hexagonal Al3B3N3SbP2 (space group P-62m, no. 189) / DFT-r2SCAN (remark: doubtful: it includes the strain energy of another functional's geometry) / formation energy referenced to the P-6m2 phases of AlBNP and AlBNSb: -53.88 meV per atom